Calculated properties

a mean-field microkinetic model on r2SCAN+rVV10//rev-vdW-DF2 (worse than guessing on published processes) gives thermal (non-plasma) ALD of ZrAl₃ on Al-terminated ZrAl₃(110) with the D0₂₃ structure, using ZrF₄, AlCl₃ and H₂ in sequence (doses: 10 Pa for 2 s then 100 Pa for 10 s then 100 Pa for 10 s, with 5 s purges) (remark: this model missed its lab check; no growth of ZrAl3; that may be false, as this functional puts deposition too far uphill) a net per-cycle Al growth at 300 °C of 0.00 atoms/nm², a net per-cycle Zr growth at 300 °C of 0.00 atoms/nm², a net per-cycle Al growth at 400 °C of -0.15 atoms/nm² and a net per-cycle Zr growth at 400 °C of -0.049 atoms/nm².
a mean-field microkinetic model on r2SCAN+rVV10//rev-vdW-DF2 (worse than guessing on published processes) gives thermal ALD of RuAl on Al/Ru-terminated RuAl(110) from Ru3(CO)12, then AlH3(N(CH3)3) (doses: 10 Pa for 2 s then 100 Pa for 10 s, with 5 s purges) (remark: this model missed its lab check; growth from the precursor alone may be false; the model has no sink for the precursor's carbon, so any that stays limits growth; the slab's lower magnetic state isn't used; unlimited, CVD-like growth from an endless supply of gas, off the film's composition, with solid C favoured; the co-reactant alone keeps depositing its own metal) a net per-cycle Al growth at 300 °C of 1.2e+07 atoms/nm², a net per-cycle Ru growth at 300 °C of 170 atoms/nm², a net per-cycle Al growth at 400 °C of 1.1e+07 atoms/nm² and a net per-cycle Ru growth at 400 °C of 19000 atoms/nm².
a mean-field microkinetic model on r2SCAN+rVV10//rev-vdW-DF2 (worse than guessing on published processes) predicts that thermal ALD of NiAl on Al-terminated NiAl(100) from Ni(dmap)2, then AlH3(N(CH3)3) (doses: 10 Pa for 2 s then 100 Pa for 10 s, with 5 s purges, dmap: 1-dimethylamino-2-propoxide) (remark: this model missed its lab check; growth from the precursor alone may be false; the precursor already loosens a ligand as it lands; the model has no sink for the precursor's carbon, so any that stays limits growth; saturation is unsure, as dense layers rebuild the surface; unlimited, CVD-like growth from an endless supply of gas, off the film's composition, with solid C favoured) has a net per-cycle Al growth at 100 °C of 0.92 atoms/nm² and a net per-cycle Ni growth at 100 °C of 11 atoms/nm².
a mean-field microkinetic model on RPBE//rev-vdW-DF2 (worse than guessing on published processes) gives Ni₂Al₃ growth by thermal ALD on the aluminum-terminated (10-11) surface of Ni₂Al₃ with Ni(C3H5)(C5H5) as the first precursor and Al(CH₃)₃ as the second (doses: 10 Pa for 2 s then 100 Pa for 10 s, with 5 s purges) (remark: this model missed its lab check; growth from the precursor alone may be false; the model has no sink for the precursor's carbon, so any that stays limits growth; the cycles deposit an excess of the co-reactant's metal, with solid C favoured; the co-reactant alone keeps depositing its own metal; not yet steady) a net per-cycle Al growth at 400 °C of 15 atoms/nm² and a net per-cycle Ni growth at 400 °C of 0.0058 atoms/nm².